Relaxed structures from a DFT study of the reaction Sb2(g) → Sb2* (adsorption of a growth species) on clean GaAs(110)

They can include metastable forms and reference structures, such as a clean host or a free molecule. Learned potentials proposed many of the starting structures, and made any amorphous part.

A slab (As30Ga30H12Sb2), relaxed in r2SCAN+rVV10 with the first 24 atoms held:
74
Lattice="11.9806 0 0 0 11.2954 0 0 0 25" pbc="T T F"
H 0 0.529 6.033
H 3.994 0.529 6.033
H 7.987 0.529 6.033
H 1.997 3.73 6
H 5.99 3.73 6
H 9.984 3.73 6
H 0 6.176 6.033
H 3.994 6.176 6.033
H 7.987 6.176 6.033
H 1.997 9.378 6
H 5.99 9.378 6
H 9.984 9.378 6
As 0 1.412 7.282
As 3.994 1.412 7.282
As 7.987 1.412 7.282
Ga 1.997 2.824 7.282
Ga 5.99 2.824 7.282
Ga 9.984 2.824 7.282
As 0 7.06 7.282
As 3.994 7.06 7.282
As 7.987 7.06 7.282
Ga 1.997 8.472 7.282
Ga 5.99 8.472 7.282
Ga 9.984 8.472 7.282
Ga 3.987 5.574 9.244
Ga 7.994 5.564 9.223
Ga 11.973 5.573 9.245
Ga 0.012 11.223 9.249
Ga 3.989 11.222 9.241
Ga 7.983 11.216 9.245
As 9.984 4.149 9.289
As 1.995 4.156 9.302
As 5.987 4.164 9.288
As 2 9.803 9.295
As 5.985 9.811 9.293
As 9.99 9.819 9.291
Ga 5.981 2.723 11.24
Ga 10.005 2.702 11.24
As 7.996 7 11.217
As 0.018 1.299 11.285
As 3.999 1.29 11.276
As 7.978 1.313 11.269
Ga 2.006 2.73 11.276
As 3.982 6.97 11.275
As 11.973 6.976 11.271
Ga 1.979 8.403 11.283
Ga 5.98 8.382 11.256
Ga 9.992 8.433 11.284
As 6.024 4.136 13.217
As 10.011 4.114 13.191
Ga 8.043 5.517 13.154
As 2.017 4.157 13.275
Ga 4.024 5.554 13.305
Ga 11.975 5.56 13.299
As 1.946 9.843 13.283
As 5.979 9.76 13.297
As 9.947 9.911 13.29
Ga 7.877 0.013 13.374
Ga 11.948 0.064 13.449
Ga 3.971 11.219 13.353
Ga 2.033 7.988 14.81
Ga 10.143 8.053 14.792
Ga 2.02 2.336 14.885
Ga 5.927 7.914 14.872
Ga 5.93 2.544 15.033
Ga 9.956 2.8 15.247
As 8.113 6.792 15.286
As 4.018 1.116 15.472
As 3.974 6.706 15.519
As 0.053 6.767 15.483
As 8.185 1.083 15.581
As 11.946 1.315 15.577
Sb 9.077 4.815 16.978
Sb 7.056 2.914 17.336

A slab (As30Ga30H12Sb2), relaxed in r2SCAN+rVV10 with the first 24 atoms held:
74
Lattice="11.9806 0 0 0 11.2954 0 0 0 25" pbc="T T F"
H 0 0.529 6.033
H 3.994 0.529 6.033
H 7.987 0.529 6.033
H 1.997 3.73 6
H 5.99 3.73 6
H 9.984 3.73 6
H 0 6.176 6.033
H 3.994 6.176 6.033
H 7.987 6.176 6.033
H 1.997 9.378 6
H 5.99 9.378 6
H 9.984 9.378 6
As 0 1.412 7.282
As 3.994 1.412 7.282
As 7.987 1.412 7.282
Ga 1.997 2.824 7.282
Ga 5.99 2.824 7.282
Ga 9.984 2.824 7.282
As 0 7.06 7.282
As 3.994 7.06 7.282
As 7.987 7.06 7.282
Ga 1.997 8.472 7.282
Ga 5.99 8.472 7.282
Ga 9.984 8.472 7.282
Ga 0.007 5.573 9.245
Ga 3.987 5.564 9.223
Ga 7.994 5.574 9.244
Ga 3.997 11.217 9.245
Ga 7.992 11.223 9.241
Ga 11.968 11.223 9.249
As 1.997 4.149 9.289
As 5.994 4.163 9.288
As 9.986 4.156 9.302
As 1.991 9.82 9.291
As 5.996 9.811 9.293
As 9.98 9.803 9.295
Ga 1.976 2.702 11.241
Ga 5.999 2.723 11.242
As 3.984 7 11.217
As 4.003 1.312 11.27
As 7.981 1.29 11.276
As 11.963 1.299 11.285
Ga 9.974 2.729 11.276
As 0.008 6.977 11.27
As 7.999 6.97 11.275
Ga 1.989 8.433 11.283
Ga 6.001 8.381 11.256
Ga 10.001 8.404 11.282
As 1.969 4.115 13.19
As 5.956 4.137 13.218
Ga 3.937 5.518 13.155
As 9.963 4.157 13.275
Ga 0.004 5.561 13.298
Ga 7.956 5.554 13.305
As 6.004 9.759 13.298
As 10.035 9.843 13.283
As 2.033 9.91 13.29
Ga 4.104 0.009 13.374
Ga 0.033 0.064 13.449
Ga 8.01 11.22 13.354
Ga 9.948 7.987 14.81
Ga 1.839 8.052 14.792
Ga 9.961 2.337 14.885
Ga 6.055 7.913 14.872
Ga 6.045 2.542 15.032
Ga 2.026 2.801 15.245
As 3.868 6.792 15.287
As 7.962 1.118 15.472
As 8.007 6.705 15.519
As 11.928 6.766 15.483
As 3.799 1.087 15.578
As 0.036 1.316 15.576
Sb 2.904 4.812 16.978
Sb 4.926 2.914 17.339

A slab (As30Ga30H12Sb2), relaxed in r2SCAN+rVV10 with the first 24 atoms held:
74
Lattice="11.9806 0 0 0 11.2954 0 0 0 25" pbc="T T F"
H 0 0.529 6.033
H 3.994 0.529 6.033
H 7.987 0.529 6.033
H 1.997 3.73 6
H 5.99 3.73 6
H 9.984 3.73 6
H 0 6.176 6.033
H 3.994 6.176 6.033
H 7.987 6.176 6.033
H 1.997 9.378 6
H 5.99 9.378 6
H 9.984 9.378 6
As 0 1.412 7.282
As 3.994 1.412 7.282
As 7.987 1.412 7.282
Ga 1.997 2.824 7.282
Ga 5.99 2.824 7.282
Ga 9.984 2.824 7.282
As 0 7.06 7.282
As 3.994 7.06 7.282
As 7.987 7.06 7.282
Ga 1.997 8.472 7.282
Ga 5.99 8.472 7.282
Ga 9.984 8.472 7.282
Ga 0.001 5.563 9.23
Ga 3.993 5.564 9.245
Ga 7.983 5.567 9.247
Ga 4.005 11.216 9.211
Ga 7.984 11.22 9.232
Ga 11.976 11.227 9.249
As 1.992 4.161 9.289
As 5.993 4.153 9.321
As 9.982 4.161 9.29
As 1.998 9.816 9.295
As 5.992 9.796 9.289
As 9.986 9.802 9.301
As 7.986 1.339 11.247
As 3.994 1.378 11.181
Ga 5.984 8.317 11.219
Ga 10.008 8.337 11.246
Ga 1.991 8.367 11.246
As 11.97 1.344 11.279
Ga 1.987 2.768 11.279
Ga 9.971 2.775 11.286
As 0.024 6.926 11.258
As 3.975 6.93 11.279
As 7.997 6.938 11.283
Ga 6.003 2.789 11.359
Ga 7.957 11.046 13.118
Ga 3.994 11.161 13.063
As 5.94 9.735 13.156
As 1.975 9.789 13.241
As 10.005 9.754 13.234
As 2.049 4.151 13.322
As 9.961 4.274 13.267
Ga 11.968 11.213 13.294
As 5.992 4.237 13.386
Ga 0.035 5.598 13.355
Ga 4.02 5.689 13.441
Ga 7.924 5.752 13.477
Ga 10.172 2.442 14.779
Ga 1.921 2.272 14.853
Ga 1.971 7.989 14.874
Ga 9.926 7.993 14.895
As 8.062 1.297 14.983
As 4.078 1.157 15.123
Ga 6.036 2.625 15.209
Ga 5.844 8.559 15.286
As 11.964 1.062 15.536
As 11.946 6.802 15.505
As 3.991 6.914 15.559
As 7.847 7.032 15.602
Sb 4.942 10.676 16.966
Sb 6.998 1.326 17.425

A slab (As30Ga30H12Sb2), relaxed in r2SCAN+rVV10 with the first 24 atoms held:
74
Lattice="11.9806 0 0 0 11.2954 0 0 0 25" pbc="T T F"
H 0 0.529 6.033
H 3.994 0.529 6.033
H 7.987 0.529 6.033
H 1.997 3.73 6
H 5.99 3.73 6
H 9.984 3.73 6
H 0 6.176 6.033
H 3.994 6.176 6.033
H 7.987 6.176 6.033
H 1.997 9.378 6
H 5.99 9.378 6
H 9.984 9.378 6
As 0 1.412 7.282
As 3.994 1.412 7.282
As 7.987 1.412 7.282
Ga 1.997 2.824 7.282
Ga 5.99 2.824 7.282
Ga 9.984 2.824 7.282
As 0 7.06 7.282
As 3.994 7.06 7.282
As 7.987 7.06 7.282
Ga 1.997 8.472 7.282
Ga 5.99 8.472 7.282
Ga 9.984 8.472 7.282
Ga 0 5.564 9.23
Ga 3.997 5.567 9.247
Ga 7.988 5.564 9.245
Ga 0.004 11.227 9.249
Ga 3.997 11.22 9.232
Ga 7.976 11.215 9.211
As 1.999 4.161 9.291
As 5.988 4.153 9.321
As 9.989 4.161 9.289
As 1.995 9.802 9.301
As 5.988 9.796 9.289
As 9.983 9.816 9.295
As 3.995 1.339 11.247
As 7.987 1.378 11.181
Ga 1.973 8.338 11.247
Ga 5.996 8.317 11.219
Ga 9.99 8.366 11.246
As 0.011 1.344 11.279
Ga 2.009 2.775 11.286
Ga 9.993 2.768 11.278
As 3.984 6.939 11.284
As 8.006 6.93 11.279
As 11.957 6.926 11.258
Ga 5.977 2.789 11.359
Ga 4.025 11.047 13.119
Ga 7.988 11.161 13.063
As 6.041 9.735 13.157
As 1.976 9.755 13.235
As 10.006 9.789 13.241
As 9.932 4.151 13.322
As 2.02 4.275 13.268
Ga 0.013 11.213 13.295
As 5.988 4.236 13.385
Ga 11.946 5.598 13.356
Ga 7.961 5.688 13.441
Ga 4.057 5.752 13.478
Ga 1.808 2.442 14.78
Ga 10.059 2.272 14.853
Ga 2.054 7.993 14.895
Ga 10.01 7.989 14.873
As 3.917 1.297 14.986
As 7.903 1.157 15.123
Ga 5.943 2.624 15.21
Ga 6.138 8.558 15.286
As 0.015 1.062 15.536
As 0.035 6.801 15.506
As 7.991 6.913 15.558
As 4.134 7.032 15.602
Sb 7.037 10.676 16.966
Sb 4.98 1.325 17.427

A slab (As30Ga30H12Sb2), relaxed in r2SCAN+rVV10 with the first 24 atoms held:
74
Lattice="11.9806 0 0 0 11.2954 0 0 0 25" pbc="T T F"
H 0 0.529 6.033
H 3.994 0.529 6.033
H 7.987 0.529 6.033
H 1.997 3.73 6
H 5.99 3.73 6
H 9.984 3.73 6
H 0 6.176 6.033
H 3.994 6.176 6.033
H 7.987 6.176 6.033
H 1.997 9.378 6
H 5.99 9.378 6
H 9.984 9.378 6
As 0 1.412 7.282
As 3.994 1.412 7.282
As 7.987 1.412 7.282
Ga 1.997 2.824 7.282
Ga 5.99 2.824 7.282
Ga 9.984 2.824 7.282
As 0 7.06 7.282
As 3.994 7.06 7.282
As 7.987 7.06 7.282
Ga 1.997 8.472 7.282
Ga 5.99 8.472 7.282
Ga 9.984 8.472 7.282
Ga 0 5.567 9.239
Ga 3.999 5.568 9.238
Ga 7.984 5.562 9.228
Ga 0.005 11.226 9.245
Ga 3.987 11.226 9.247
Ga 7.987 11.225 9.245
As 1.999 4.163 9.292
As 5.99 4.151 9.298
As 9.984 4.155 9.302
As 1.995 9.805 9.295
As 5.988 9.814 9.289
As 9.987 9.814 9.286
As 7.989 6.971 11.239
Ga 5.977 8.379 11.246
Ga 10 8.374 11.237
As 0.011 1.328 11.266
As 3.985 1.324 11.267
As 7.982 1.318 11.267
Ga 5.982 2.737 11.28
Ga 9.985 2.734 11.281
Ga 2 2.758 11.272
As 0.006 6.949 11.272
As 3.989 6.955 11.268
Ga 1.998 8.385 11.268
Ga 7.964 5.5 13.213
As 5.969 9.854 13.215
As 9.993 9.86 13.19
As 5.979 4.114 13.284
As 9.985 4.137 13.306
As 2.003 4.165 13.293
Ga 4.018 5.572 13.325
Ga 11.975 5.572 13.336
As 2.013 9.828 13.254
Ga 0.021 11.261 13.33
Ga 7.975 11.269 13.343
Ga 3.988 0.012 13.365
Ga 1.994 8.003 14.822
Ga 5.819 8.079 14.806
Ga 10.13 8.09 14.773
Ga 2.028 2.317 14.87
Ga 9.959 2.294 14.899
Ga 6.011 2.62 15.221
As 7.986 7.003 15.198
As 0.014 1.134 15.498
As 7.973 1.085 15.494
As 4.032 1.167 15.51
As 0.01 6.791 15.514
As 3.962 6.768 15.52
Sb 8.273 5.701 17.495
Sb 6.69 3.608 17.583

A slab (As30Ga30H12Sb2), relaxed in r2SCAN+rVV10 with the first 24 atoms held:
74
Lattice="11.9806 0 0 0 11.2954 0 0 0 25" pbc="T T F"
H 0 0.529 6.033
H 3.994 0.529 6.033
H 7.987 0.529 6.033
H 1.997 3.73 6
H 5.99 3.73 6
H 9.984 3.73 6
H 0 6.176 6.033
H 3.994 6.176 6.033
H 7.987 6.176 6.033
H 1.997 9.378 6
H 5.99 9.378 6
H 9.984 9.378 6
As 0 1.412 7.282
As 3.994 1.412 7.282
As 7.987 1.412 7.282
Ga 1.997 2.824 7.282
Ga 5.99 2.824 7.282
Ga 9.984 2.824 7.282
As 0 7.06 7.282
As 3.994 7.06 7.282
As 7.987 7.06 7.282
Ga 1.997 8.472 7.282
Ga 5.99 8.472 7.282
Ga 9.984 8.472 7.282
Ga 3.989 5.565 9.233
Ga 7.99 5.554 9.212
Ga 11.975 5.568 9.242
Ga 3.979 11.23 9.247
Ga 7.992 11.22 9.243
As 5.987 4.15 9.296
As 9.989 4.143 9.296
As 1.995 4.152 9.307
As 1.994 9.802 9.305
As 5.98 9.829 9.277
As 9.995 9.822 9.284
Ga 0.014 11.231 9.257
Ga 6.004 2.692 11.248
As 3.968 6.994 11.245
As 7.976 7.027 11.178
Ga 5.965 8.41 11.236
As 0.035 1.292 11.308
As 3.993 1.288 11.289
As 8.006 1.291 11.271
Ga 2.011 2.736 11.293
Ga 10.008 2.702 11.262
As 11.96 6.969 11.274
Ga 1.957 8.407 11.302
Ga 9.991 8.429 11.267
Ga 7.992 5.515 13.077
As 6.013 4.081 13.223
As 9.961 4.126 13.213
Ga 4.059 5.495 13.183
As 6.004 9.851 13.233
As 2.001 4.154 13.303
Ga 11.958 5.532 13.284
As 9.977 9.906 13.264
Ga 7.95 0.075 13.438
As 1.977 9.796 13.351
Ga 3.963 11.258 13.401
Ga 11.933 0.085 13.503
Ga 6.085 8.045 14.784
Ga 10.297 8.102 14.785
Ga 1.852 2.323 14.931
Ga 2.043 7.899 14.88
Ga 5.806 2.641 15.249
As 8.199 6.916 15.157
Ga 9.593 2.853 15.278
As 4.235 6.672 15.399
As 3.87 1.141 15.505
As 7.8 1.218 15.547
As 0.078 6.675 15.539
As 11.717 1.399 15.597
Sb 8.483 4.975 16.918
Sb 5.592 4.674 17.016

A slab (As30Ga30H12Sb2), relaxed in r2SCAN+rVV10 with the first 24 atoms held:
74
Lattice="11.9806 0 0 0 11.2954 0 0 0 25" pbc="T T F"
H 0 0.529 6.033
H 3.994 0.529 6.033
H 7.987 0.529 6.033
H 1.997 3.73 6
H 5.99 3.73 6
H 9.984 3.73 6
H 0 6.176 6.033
H 3.994 6.176 6.033
H 7.987 6.176 6.033
H 1.997 9.378 6
H 5.99 9.378 6
H 9.984 9.378 6
As 0 1.412 7.282
As 3.994 1.412 7.282
As 7.987 1.412 7.282
Ga 1.997 2.824 7.282
Ga 5.99 2.824 7.282
Ga 9.984 2.824 7.282
As 0 7.06 7.282
As 3.994 7.06 7.282
As 7.987 7.06 7.282
Ga 1.997 8.472 7.282
Ga 5.99 8.472 7.282
Ga 9.984 8.472 7.282
Ga 0.007 5.574 9.244
Ga 4.001 5.572 9.244
Ga 7.981 5.564 9.223
Ga 0.004 11.223 9.241
Ga 3.981 11.223 9.249
Ga 7.991 11.217 9.245
As 5.991 4.148 9.289
As 1.999 4.156 9.302
As 9.987 4.163 9.289
As 1.993 9.804 9.294
As 5.984 9.82 9.291
As 9.989 9.811 9.293
Ga 5.97 2.701 11.242
Ga 9.992 2.723 11.242
As 7.978 7.001 11.217
As 3.976 1.299 11.286
As 7.997 1.31 11.271
As 11.975 1.29 11.276
Ga 1.987 2.729 11.276
As 0.012 6.97 11.274
As 4 6.977 11.269
Ga 2.014 8.405 11.281
Ga 5.982 8.433 11.282
Ga 9.994 8.381 11.255
As 5.962 4.118 13.189
As 9.948 4.139 13.216
Ga 7.93 5.52 13.156
As 1.976 4.157 13.274
Ga 3.996 5.562 13.296
Ga 11.949 5.554 13.305
As 2.049 9.843 13.283
As 10.001 9.756 13.298
As 6.027 9.909 13.29
Ga 8.102 0.002 13.374
Ga 4.027 0.065 13.45
Ga 0.025 11.219 13.354
Ga 1.961 7.986 14.81
Ga 5.833 8.051 14.793
Ga 1.972 2.337 14.884
Ga 10.049 7.911 14.874
Ga 10.033 2.542 15.027
Ga 6.017 2.805 15.242
As 7.862 6.792 15.29
As 11.952 1.119 15.471
As 0.021 6.704 15.52
As 3.941 6.764 15.482
As 7.787 1.091 15.569
As 4.029 1.318 15.576
Sb 6.895 4.808 16.979
Sb 8.918 2.909 17.338

A slab (As30Ga30H12Sb2), relaxed in r2SCAN+rVV10 with the first 24 atoms held:
74
Lattice="11.9806 0 0 0 11.2954 0 0 0 25" pbc="T T F"
H 0 0.529 6.033
H 3.994 0.529 6.033
H 7.987 0.529 6.033
H 1.997 3.73 6
H 5.99 3.73 6
H 9.984 3.73 6
H 0 6.176 6.033
H 3.994 6.176 6.033
H 7.987 6.176 6.033
H 1.997 9.378 6
H 5.99 9.378 6
H 9.984 9.378 6
As 0 1.412 7.282
As 3.994 1.412 7.282
As 7.987 1.412 7.282
Ga 1.997 2.824 7.282
Ga 5.99 2.824 7.282
Ga 9.984 2.824 7.282
As 0 7.06 7.282
As 3.994 7.06 7.282
As 7.987 7.06 7.282
Ga 1.997 8.472 7.282
Ga 5.99 8.472 7.282
Ga 9.984 8.472 7.282
Ga 3.986 5.565 9.236
Ga 7.996 5.569 9.242
Ga 11.978 5.564 9.237
Ga 3.997 11.225 9.241
Ga 7.988 11.226 9.247
Ga 11.978 11.227 9.243
As 9.982 4.146 9.304
As 1.995 4.151 9.295
As 5.993 4.159 9.292
As 1.997 9.825 9.282
As 5.99 9.811 9.292
As 9.984 9.812 9.292
As 0.021 6.978 11.243
As 3.967 6.97 11.246
Ga 5.974 8.361 11.239
As 0 1.314 11.271
As 3.995 1.31 11.275
As 7.991 1.3 11.292
Ga 1.995 2.736 11.271
Ga 5.993 2.729 11.256
Ga 9.991 2.736 11.294
As 7.988 6.97 11.263
Ga 1.994 8.419 11.253
Ga 9.998 8.377 11.252
As 5.986 4.236 13.204
As 10.025 4.191 13.242
As 1.994 4.166 13.266
Ga 0.009 5.616 13.3
Ga 3.968 5.612 13.307
Ga 8.038 5.597 13.323
As 5.943 9.749 13.259
As 1.97 9.832 13.269
As 10.025 9.785 13.265
Ga 7.968 11.068 13.26
Ga 3.982 11.231 13.339
Ga 11.969 0.009 13.37
Ga 5.865 2.428 14.755
Ga 5.984 7.929 14.843
Ga 1.999 7.989 14.826
Ga 10.009 7.957 14.84
Ga 1.967 2.338 14.856
As 8.032 1.397 15.081
Ga 10.082 2.798 15.234
As 3.986 1.153 15.503
As 11.945 1.194 15.513
As 0.022 6.77 15.494
As 3.975 6.765 15.495
As 8.006 6.771 15.506
Sb 7.828 1.516 17.725
Sb 9.406 3.668 17.655
